Simulation summary

1. α-cristobalite SiO2(101) with a single-silanol density of 4.9 nm⁻², band of the O-H stretch of hydrogen-bonded OH bonded to Si (the highest in wavenumber of 3 such; one mode per cell) at the reacting site after the step O-H* + Si(nPr)(OMe)3 → O-Si(nPr)(OMe)2* + MeOH, 1.6 nm² per periodic cell: r²SCAN+rVV10 (remark: such values missed their lab check in r2SCAN+rVV10; the product may have lower forms; rough for a hydrogen-bonded group) band position with Morse anharmonic correction 3426 cm^-1
2. β-Si3N4(0001) (NH2: 6.0 nm⁻², NH: 6.0 nm⁻²), band of the antisymmetric N-H stretch of weakly hydrogen-bonded NH2 bonded to Si (one mode per cell) at the reacting site after the step N-H* + SiH3(NiPr2) → N-SiH3* + HNiPr2, 1.5 nm² per periodic cell: r²SCAN+rVV10 (remark: such values missed their lab check in r2SCAN+rVV10; the product may have lower forms; rough for a hydrogen-bonded group) band position with Morse anharmonic correction 3441 cm^-1